Simulation summary

## baddeleyite-type HfO2, tungsten substituting for hafnium neighboring yttrium substituting for hafnium (WHf–YHf), charge -1, spin 1, about C1 symmetry, nucleus: Hf with 7 O at 2.04 to 2.23 Å, 3.4 Å from the atom with the most spin
HSE06 results
remark: hardly checked against measurements for such a metal; the isotropic part lacks core polarization
isotropic hyperfine coupling constant of ¹⁷⁷Hf: 5.17 MHz
¹⁷⁷Hf dipolar HFC A_dip (A∥ = A_iso + 2A_dip): 0.18 MHz